{"compound": "wurtzite GaN with 8.33% Lu on the cation sublattice", "system": "(0001) film at -2% biaxial strain, one quasi-random Ga44Lu4N48 cell", "method": "r2SCAN+rVV10", "remark": "this method missed its lab check", "optical dielectric constant normal to the c-axis": 5.41, "optical dielectric constant along the c-axis": 5.70}